DFT results

* Na2TaBiO6 in P4/mmm, No. 123, +1% uniaxial strain along [100]: MACE-MPA-0 (machine-learned potential) ΔE vs. the undeformed cell 1.225 meV/atom, uniaxial normal stress (compression negative) 2.818 GPa
* YSc2In2N5 in R3m, No. 160, +2.4% biaxial strain in the (0001) plane: PET-OMat-S (machine-learned potential) ΔE vs. the undeformed cell 16.78 meV/atom, mean in-plane normal stress in the tension-positive convention 8.497 GPa
* BaCdPF in P4/nmm, No. 129, +3% biaxial strain in the (001) plane: GGA-PBE ΔE vs. the undeformed cell 10.59 meV/atom, mean in-plane normal stress in the tension-positive convention 2.426 GPa
* trigonal selenium in P3221, No. 154, -2.4% biaxial strain in the (0001) plane: r²SCAN+rVV10 ΔE vs. the undeformed cell 2.208 meV/atom, mean in-plane normal stress in the tension-positive convention -0.594 GPa
* Y3InN4 in R-3m, No. 166, -2.4% biaxial strain in the (0001) plane: PET-OMat-S+D3(BJ) (machine-learned potential) ΔE vs. the undeformed cell 18.85 meV/atom, mean in-plane normal stress in the tension-positive convention -9.315 GPa
* Bi2S3, sheet, +6% uniaxial strain along a shortest lattice vector, other dimensions held: DFT-LDA ΔE vs. the undeformed cell 22.73 meV/atom, σ_2D (uniaxial, tensile positive) 4.284 N/m
* TiPtSi in F-43m, +1% uniaxial strain along [001]: RPBE ΔE vs. the undeformed cell 0.650 meV/atom, uniaxial normal stress (compression negative) 1.194 GPa
* BaSrHf2O6 in Fm-3m, No. 225, -3% biaxial strain in the (001) plane: GGA-PBEsol ΔE vs. the undeformed cell 35.88 meV/atom, mean in-plane normal stress in the tension-positive convention -14.23 GPa
* MgSnAs2 in R3m, No. 160, +3% uniaxial strain along [0001]: GGA-PBEsol ΔE vs. the undeformed cell 4.706 meV/atom, uniaxial normal stress (compression negative) 1.730 GPa
* InGaAl2O6 in R3, No. 146, +1% biaxial strain in the (0001) plane: MACE-MPA-0 (machine-learned potential) ΔE vs. the undeformed cell 2.749 meV/atom, mean in-plane normal stress in the tension-positive convention 4.340 GPa
* Cu2CdSnO4 in C2/m, No. 12, -2% biaxial strain in the (001) plane: MACE-MPA-0+D3(BJ) (machine-learned potential) ΔE vs. the undeformed cell 7.251 meV/atom, mean in-plane normal stress in the tension-positive convention -4.037 GPa
* ZnGeN2 in R3m, +2% uniaxial strain along [0001]: PET-OMAD-S+D3(BJ) (machine-learned potential) ΔE vs. the undeformed cell 3.804 meV/atom, uniaxial normal stress (compression negative) 5.469 GPa
* TaTi3Si2Ge2 in Pmmm, No. 47, -4.5% biaxial strain in the (100) plane: MACE-MPA-0 (machine-learned potential) ΔE vs. the undeformed cell 36.71 meV/atom, mean in-plane normal stress in the tension-positive convention -8.424 GPa
* monoclinic zirconium dioxide, -1% uniaxial strain along [001]: DFT-LDA ΔE vs. the undeformed cell 0.683 meV/atom, uniaxial normal stress (compression negative) -1.558 GPa
* Ga2AlSb3 in P3m1, No. 156, +1% biaxial strain in the (10-10) plane: GGA-PBEsol ΔE vs. the undeformed cell 1.951 meV/atom, mean in-plane normal stress in the tension-positive convention 1.075 GPa
* W2MoSi6 in C2/m, No. 12, +2.4% uniaxial strain along [001], other dimensions held: GGA-PBE ΔE vs. the undeformed cell 9.401 meV/atom, uniaxial normal stress (compression negative) 9.124 GPa
* TlI, sheet, +3% biaxial strain in its plane: SCAN ΔE vs. the undeformed cell 9.755 meV/atom, mean normal membrane stress (tension positive) 0.785 N/m
* Si3Ge3N8 in R3, +1.5% uniaxial strain along [0001]: MACE-MPA-0 (machine-learned potential) ΔE vs. the undeformed cell 2.752 meV/atom, uniaxial normal stress (compression negative) 5.465 GPa
* Cs2Pb2Cl3Br3 in P-4m2, No. 115, +1% biaxial strain in the (001) plane: PET-OMAD-S (machine-learned potential) ΔE vs. the undeformed cell 1.230 meV/atom, mean in-plane normal stress in the tension-positive convention 0.521 GPa
* SiO2 in Fd-3m, -2% biaxial strain in the (110) plane: PET-OMAD-S+D3(BJ) (machine-learned potential) ΔE vs. the undeformed cell 10.41 meV/atom, mean in-plane normal stress in the tension-positive convention -4.917 GPa
* SnGe2Se3 in P-3m1, No. 164, +3% biaxial strain in the (0001) plane, other dimensions held: GGA-PBEsol ΔE vs. the undeformed cell 17.16 meV/atom, mean in-plane normal stress in the tension-positive convention 3.737 GPa
* Zr3TiPt4Si4 in Pm, No. 6, +2% biaxial strain in the (001) plane: GGA-PBEsol ΔE vs. the undeformed cell 13.52 meV/atom, mean in-plane normal stress in the tension-positive convention 6.693 GPa
* Li2NbBiO6 in R3, No. 146, +2% uniaxial strain along [0001]: MACE-MPA-0 (machine-learned potential) ΔE vs. the undeformed cell 1.765 meV/atom, uniaxial normal stress (compression negative) 2.250 GPa
* AgAsO2 in C2, +1.5% uniaxial strain along [001]: PW91 ΔE vs. the undeformed cell 0.534 meV/atom, uniaxial normal stress (compression negative) 0.661 GPa